Calculated properties

MnCoSn4 [#97]
functional: DFT-r2SCAN
ρλ along the worst axis: 54.4 ×10⁻¹⁶ Ω m²

HfNbB3 [Cmcm]
functional: DFT-r2SCAN
ρλ along the worst axis: 25.2 ×10⁻¹⁶ Ω m²

Ba2Pt4Ga3Sn [#115]
functional: DFT-r2SCAN
ρλ along the worst axis: 52.9 ×10⁻¹⁶ Ω m²

SrAg4In4 [#87]
functional: DFT-r2SCAN
ρλ along the worst axis: 23.3 ×10⁻¹⁶ Ω m²

VRhIr2 [Cmcm]
functional: DFT-r2SCAN
ρλ along the worst axis: 13.9 ×10⁻¹⁶ Ω m²

Ti5GaTe2 [#140]
functional: DFT-r2SCAN
ρλ along the worst axis: 24.5 ×10⁻¹⁶ Ω m²
current spin polarisation P: 1 %

CuTe [#164]
functional: r²SCAN+rVV10
ρλ along the worst axis: 40.8 ×10⁻¹⁶ Ω m²

Y2Rh12Sb7 [#147]
functional: DFT-r2SCAN
ρλ along the worst axis: 31.8 ×10⁻¹⁶ Ω m²

La2Co3RuP4 [P-4m2]
functional: DFT-r2SCAN
ρλ along the worst axis: 58.6 ×10⁻¹⁶ Ω m²

Sc6Te3Se2S [C2/m]
functional: DFT-r2SCAN
ρλ along the worst axis: 386 ×10⁻¹⁶ Ω m²

LaMgNi2 [#194]
functional: DFT-r2SCAN
ρλ along the worst axis: 20.3 ×10⁻¹⁶ Ω m²

LaAg2TeO6 [#14]
functional: DFT-r2SCAN
ρλ along the worst axis: 399 ×10⁻¹⁶ Ω m²
current spin polarisation P: -99 %

Cu3AuAl2 [C2/m]
functional: DFT-r2SCAN
ρλ along the worst axis: 15.1 ×10⁻¹⁶ Ω m²

RhHfTe4 [#10]
functional: r²SCAN+rVV10
ρλ along the worst axis: 150 ×10⁻¹⁶ Ω m²

BaPd2Au10 [#69]
functional: DFT-r2SCAN
ρλ along the worst axis: 23.0 ×10⁻¹⁶ Ω m²

Ca3Cu5Ga6 [#59]
functional: DFT-r2SCAN
ρλ along the worst axis: 31.0 ×10⁻¹⁶ Ω m²

Cr2Os3Ir3 [#6]
functional: DFT-r2SCAN
ρλ along the worst axis: 16.1 ×10⁻¹⁶ Ω m²

ThRh2Ga [#194]
functional: DFT-r2SCAN
ρλ along the worst axis: 18.9 ×10⁻¹⁶ Ω m²

Ta2Pt9In [P4/mmm]
functional: DFT-r2SCAN
ρλ along the worst axis: 48.6 ×10⁻¹⁶ Ω m²

Mg2Ag6Ga [#136]
functional: DFT-r2SCAN
ρλ along the worst axis: 16.0 ×10⁻¹⁶ Ω m²

Ni3S2 [#63]
functional: DFT-r2SCAN
ρλ along the worst axis: 31.6 ×10⁻¹⁶ Ω m²

Sc6Co2Ru [Immm]
functional: DFT-r2SCAN
ρλ along the worst axis: 67.6 ×10⁻¹⁶ Ω m²
current spin polarisation P: 12 %

La7GeBi2N2 [I4/mmm]
functional: r²SCAN+rVV10
ρλ along the worst axis: 75.6 ×10⁻¹⁶ Ω m²

KCu4F8 [#12]
functional: r²SCAN+U
ρλ along the worst axis: 619 ×10⁻¹⁶ Ω m²
current spin polarisation P: -100 %